DFT results

When polar orthorhombic (Pca21) HfO$_{2}$ with Al on 6.25% of the cation sites and compensating vacancies on 1.56% of the O sites ((111) film, 0% biaxial strain, Hf$_{30}$Al$_{2}$O$_{63}$ SQS cell, single domain, axis 1 = long axis, axis 3 ∥ P (fluorite reference)) is calculated with DFT-LDA (remark: not checked against measurements), the 33 component of the piezoelectric stress tensor e is -1.36 C m⁻², the 31 component of the piezoelectric stress tensor e is -1.14 C m⁻², the 32 component of the piezoelectric stress tensor e is -1.44 C m⁻², the 15 component of the piezoelectric stress tensor e is -0.18 C m⁻² and the 24 component of the piezoelectric stress tensor e is 0.91 C m⁻². We ran hybrid DFT (HSE06) on wz-Zn$_{0.67}$Mg$_{0.33}$O with Ce and compensating vacancies on 2.08% and 2.08% of the cation lattice sites, respectively (zero stress, one Zn$_{30}$Mg$_{16}$CeO$_{48}$ special quasirandom structure (SQS), single-domain) (remark: not checked against measurements) and found that its 33 component of the piezoelectric stress tensor e is 1.35 C m⁻², its 31 component of the piezoelectric stress tensor e is -0.47 C m⁻², its 15 component of the piezoelectric stress tensor e is -0.37 C m⁻² and its e31,f is -1.12 C m⁻². We ran DFT-LDA on wurtzite-structure GaN with 16.7% of its cation sites occupied by Lu ((0001) growth plane, 0% biaxial strain, one quasi-random Ga$_{40}$Lu$_{8}$N$_{48}$ simulation cell, free of domain walls) (remark: not checked against measurements) and found that its 33 component of the piezoelectric stress tensor e is 1.28 C m⁻², its 31 component of the piezoelectric stress tensor e is -0.53 C m⁻², its 15 component of the piezoelectric stress tensor e is -0.31 C m⁻² and its e31,f is -1.04 C m⁻². We ran DFT-LDA on w-Al$_{0.67}$Sc$_{0.33}$N:(Be,O) with Be substituting 4.17% of cations and O substituting 4.17% of anions (zero stress, one Al$_{30}$Sc$_{16}$Be$_{2}$N$_{46}$O$_{2}$ special quasirandom structure (SQS), single-domain) (remark: not checked against measurements) and found that its 33 component of the piezoelectric stress tensor e is 3.03 C m⁻², its 31 component of the piezoelectric stress tensor e is -0.67 C m⁻², its 15 component of the piezoelectric stress tensor e is -0.22 C m⁻² and its e31,f is -2.88 C m⁻². We ran r2SCAN+rVV10 on polar orthorhombic (Pca21) Hf$_{0.5}$Zr$_{0.5}$O$_{2}$ with Gd on 6.25% of the cation sites and compensating vacancies on 1.56% of the O sites ((111) film, +1% biaxial strain, Hf$_{15}$Zr$_{15}$Gd$_{2}$O$_{63}$ SQS cell, single domain, axis 1 = long axis, axis 3 ∥ P (fluorite reference)) (remark: not checked against measurements) and found that its 33 component of the piezoelectric stress tensor e is -1.38 C m⁻², its 31 component of the piezoelectric stress tensor e is -1.67 C m⁻², its 32 component of the piezoelectric stress tensor e is -1.70 C m⁻², its 15 component of the piezoelectric stress tensor e is -0.25 C m⁻² and its 24 component of the piezoelectric stress tensor e is 0.66 C m⁻². We ran DFT-LDA on wurtzite AlN with Y on 16.7% of the cation sites ((0001) film at +2% biaxial strain, one quasi-random Al40Y8N48 cell, single domain) (remark: not checked against measurements) and found that its 33 component of the piezoelectric stress tensor e is 2.39 C m⁻², its 31 component of the piezoelectric stress tensor e is -0.69 C m⁻², its 15 component of the piezoelectric stress tensor e is -0.27 C m⁻² and its e31,f is -1.85 C m⁻². We ran DFT-LDA on wurtzite AlN with Sr on 8.33% of the cation sites and Hf on 8.33% of the cation sites (stress-free, one quasi-random Al40Sr4Hf4N48 cell, single domain) (remark: not checked against measurements) and found that its 33 component of the piezoelectric stress tensor e is 1.66 C m⁻², its 31 component of the piezoelectric stress tensor e is -0.64 C m⁻², its 15 component of the piezoelectric stress tensor e is -0.42 C m⁻² and its e31,f is -1.33 C m⁻². When polar orthorhombic (Pca21) HfO2 with Ta on 12.5% of the cation sites and N on 6.25% of the anion sites (stress-free, one quasi-random Hf28Ta4O60N4 cell, single domain, axis 1 the long one and 3 along the polarization as counted from fluorite) is calculated with DFT (r2SCAN) (remark: not checked against measurements), the 33 component of the piezoelectric stress tensor e is -1.12 C m⁻², the 31 component of the piezoelectric stress tensor e is -2.19 C m⁻², the 32 component of the piezoelectric stress tensor e is -1.57 C m⁻², the 15 component of the piezoelectric stress tensor e is -0.40 C m⁻² and the 24 component of the piezoelectric stress tensor e is 0.69 C m⁻². When polar orthorhombic ZrO$_{2}$ with Ti substituting for 6.25% of the cations ((111) film, -1% biaxial strain, Zr$_{30}$Ti$_{2}$O$_{64}$ SQS cell, single domain, axis 1 = long axis, axis 3 ∥ P (fluorite reference)) is calculated with DFT-LDA (remark: not checked against measurements), the 33 component of the piezoelectric stress tensor e is -2.10 C m⁻², the 31 component of the piezoelectric stress tensor e is -1.33 C m⁻², the 32 component of the piezoelectric stress tensor e is -1.95 C m⁻², the 15 component of the piezoelectric stress tensor e is -0.23 C m⁻² and the 24 component of the piezoelectric stress tensor e is 0.83 C m⁻². When wz-AlN:Ca,Ge with 16.7% Ca and 16.7% Ge as percentages of all cation sites (zero stress, one Al$_{32}$Ca$_{8}$Ge$_{8}$N$_{48}$ special quasirandom structure (SQS), single-domain) is calculated with r2SCAN+rVV10 (remark: not checked against measurements), the 33 component of the piezoelectric stress tensor e is 1.16 C m⁻², the 31 component of the piezoelectric stress tensor e is -0.55 C m⁻², the 15 component of the piezoelectric stress tensor e is -0.36 C m⁻² and the e31,f is -0.95 C m⁻². When wurtzite GaN with Sc on 33.3% of the cation sites, with the dopants confined to every second basal plane (stress-free, Ga32Sc16N48 cell, single domain) is calculated with r2SCAN+rVV10 (remark: not checked against measurements), the 33 component of the piezoelectric stress tensor e is 1.31 C m⁻², the 31 component of the piezoelectric stress tensor e is -0.43 C m⁻², the 15 component of the piezoelectric stress tensor e is -0.31 C m⁻² and the e31,f is -1.04 C m⁻². When wz-AlN:Mg,Ti with 16.7% Mg and 16.7% Ti as percentages of all cation sites ((0001) growth plane, +2% biaxial strain, one quasi-random Al$_{32}$Mg$_{8}$Ti$_{8}$N$_{48}$ simulation cell, free of domain walls) is calculated with r2SCAN+rVV10 (remark: not checked against measurements), the 33 component of the piezoelectric stress tensor e is 2.63 C m⁻², the 31 component of the piezoelectric stress tensor e is -0.51 C m⁻², the 15 component of the piezoelectric stress tensor e is -0.10 C m⁻² and the e31,f is -2.13 C m⁻². We ran DFT (r2SCAN) on wurtzite-structure GaN with 50% of its cation sites occupied by Sc ((0001) growth plane, -1% biaxial strain, one quasi-random Ga$_{24}$Sc$_{24}$N$_{48}$ simulation cell, free of domain walls) (remark: not checked against measurements) and found that its 33 component of the piezoelectric stress tensor e is 2.05 C m⁻², its 31 component of the piezoelectric stress tensor e is -0.59 C m⁻², its 15 component of the piezoelectric stress tensor e is -0.23 C m⁻² and its e31,f is -2.04 C m⁻². We ran DFT (PBEsol) on polar orthorhombic (Pca21) HfO2 with Sc on 6.25% of the cation sites and compensating vacancies on 1.56% of the O sites ((111) film at +2% biaxial strain, one quasi-random Hf30Sc2O63 cell, single domain, axis 1 the long one and 3 along the polarization as counted from fluorite) (remark: not checked against measurements) and found that its 33 component of the piezoelectric stress tensor e is -1.21 C m⁻², its 31 component of the piezoelectric stress tensor e is -2.32 C m⁻², its 32 component of the piezoelectric stress tensor e is -1.58 C m⁻², its 15 component of the piezoelectric stress tensor e is -0.37 C m⁻² and its 24 component of the piezoelectric stress tensor e is 0.68 C m⁻². We ran DFT-LDA on polar orthorhombic (Pca21) HfO$_{2}$ with Al on 6.25% of the cation sites and V on 6.25% of the cation sites (stress-free, one Hf$_{28}$Al$_{2}$V$_{2}$O$_{64}$ SQS, monodomain, 1 = long axis, 3 = polarization direction with fluorite as the nonpolar reference) (remark: not checked against measurements) and found that its 33 component of the piezoelectric stress tensor e is -1.78 C m⁻², its 31 component of the piezoelectric stress tensor e is -2.27 C m⁻², its 32 component of the piezoelectric stress tensor e is -1.73 C m⁻², its 15 component of the piezoelectric stress tensor e is -0.26 C m⁻² and its 24 component of the piezoelectric stress tensor e is 0.88 C m⁻². We ran DFT-LDA on wz-AlN:Mg,Ta with 25% Mg and 12.5% Ta as percentages of all cation sites (zero stress, one Al$_{30}$Mg$_{12}$Ta$_{6}$N$_{48}$ special quasirandom structure (SQS), single-domain) (remark: not checked against measurements) and found that its 33 component of the piezoelectric stress tensor e is 2.31 C m⁻², its 31 component of the piezoelectric stress tensor e is -0.62 C m⁻², its 15 component of the piezoelectric stress tensor e is -0.31 C m⁻² and its e31,f is -1.88 C m⁻². When polar orthorhombic (Pca21) Hf0.5Zr0.5O2 with Zn on 3.12% of the cation sites and compensating vacancies on 1.56% of the O sites ((001) film at -2% biaxial strain, one quasi-random Zr16Hf15ZnO63 cell, single domain, axis 1 the long one and 3 along the polarization as counted from fluorite) is calculated with DFT (PBEsol) (remark: not checked against measurements), the 33 component of the piezoelectric stress tensor e is -0.73 C m⁻², the 31 component of the piezoelectric stress tensor e is -0.78 C m⁻², the 32 component of the piezoelectric stress tensor e is -1.77 C m⁻², the 15 component of the piezoelectric stress tensor e is -0.04 C m⁻² and the 24 component of the piezoelectric stress tensor e is 0.83 C m⁻². When polar orthorhombic (Pca21) Hf$_{0.5}$Zr$_{0.5}$O$_{2}$ with Sc on 3.12% of the cation sites and P on 3.12% of the cation sites (stress-free, one Hf$_{15}$Zr$_{15}$ScPO$_{64}$ SQS, monodomain, 1 = long axis, 3 = polarization direction with fluorite as the nonpolar reference) is calculated with DFT (PBEsol) (remark: not checked against measurements), the 33 component of the piezoelectric stress tensor e is -1.27 C m⁻², the 31 component of the piezoelectric stress tensor e is -1.66 C m⁻², the 32 component of the piezoelectric stress tensor e is -1.57 C m⁻², the 15 component of the piezoelectric stress tensor e is -0.20 C m⁻² and the 24 component of the piezoelectric stress tensor e is 0.69 C m⁻². When ferroelectric Pca21-phase ZrO$_{2}$ with uncompensated V_O (3.12% of O sites) ((001) thin film biaxially strained by 0%, Zr$_{32}$O$_{62}$ simulation cell, single-domain state, x_1 along the long axis, x_3 along P measured from fluorite) is calculated with DFT (r2SCAN) (remark: not checked against measurements), the 33 component of the piezoelectric stress tensor e is -1.82 C m⁻², the 31 component of the piezoelectric stress tensor e is -1.70 C m⁻², the 32 component of the piezoelectric stress tensor e is -1.82 C m⁻², the 15 component of the piezoelectric stress tensor e is -0.27 C m⁻² and the 24 component of the piezoelectric stress tensor e is 0.72 C m⁻². When w-Al$_{0.67}$Sc$_{0.33}$N:(Zn,O) with Zn substituting 8.33% of cations and O substituting 8.33% of anions (zero stress, one Al$_{28}$Sc$_{16}$Zn$_{4}$N$_{44}$O$_{4}$ special quasirandom structure (SQS), single-domain) is calculated with DFT-LDA (remark: not checked against measurements), the 33 component of the piezoelectric stress tensor e is 3.27 C m⁻², the 31 component of the piezoelectric stress tensor e is -0.85 C m⁻², the 15 component of the piezoelectric stress tensor e is -0.23 C m⁻² and the e31,f is -3.45 C m⁻². When polar orthorhombic (Pca21) ZrO$_{2}$ with Al on 6.25% of the cation sites and compensating vacancies on 1.56% of the O sites (stress-free, one Zr$_{30}$Al$_{2}$O$_{63}$ SQS, monodomain, 1 = long axis, 3 = polarization direction with fluorite as the nonpolar reference) is calculated with hybrid DFT (HSE06) (remark: not checked against measurements; functionals disagree widely), the 33 component of the piezoelectric stress tensor e is -0.94 C m⁻². When wz-GaN:Li,Ti with 2.08% Li and 4.17% Ti as percentages of all cation sites (zero stress, one Ga$_{45}$Ti$_{2}$LiN$_{48}$ special quasirandom structure (SQS), single-domain) is calculated with DFT (r2SCAN) (remark: not checked against measurements), the 33 component of the piezoelectric stress tensor e is 0.76 C m⁻², the 31 component of the piezoelectric stress tensor e is -0.39 C m⁻², the 15 component of the piezoelectric stress tensor e is -0.26 C m⁻² and the e31,f is -0.59 C m⁻². We ran DFT-LDA on wurtzite-structure AlN with 33.3% of its cation sites occupied by Gd ((0001) growth plane, +3% biaxial strain, one quasi-random Al$_{32}$Gd$_{16}$N$_{48}$ simulation cell, free of domain walls) (remark: not checked against measurements) and found that its 33 component of the piezoelectric stress tensor e is 2.53 C m⁻², its 31 component of the piezoelectric stress tensor e is -0.66 C m⁻², its 15 component of the piezoelectric stress tensor e is -0.26 C m⁻² and its e31,f is -2.06 C m⁻². When polar orthorhombic (Pca21) ZrO$_{2}$ with Dy on 12.5% of the cation sites and compensating vacancies on 3.12% of the O sites (stress-free, one Zr$_{28}$Dy$_{4}$O$_{62}$ SQS, monodomain, 1 = long axis, 3 = polarization direction with fluorite as the nonpolar reference) is calculated with DFT (r2SCAN) (remark: not checked against measurements; a more distorted form of the stress-free polar phase is lower), the 33 component of the piezoelectric stress tensor e is -0.90 C m⁻², the 31 component of the piezoelectric stress tensor e is -0.63 C m⁻², the 32 component of the piezoelectric stress tensor e is -1.21 C m⁻², the 15 component of the piezoelectric stress tensor e is -0.02 C m⁻² and the 24 component of the piezoelectric stress tensor e is 0.78 C m⁻².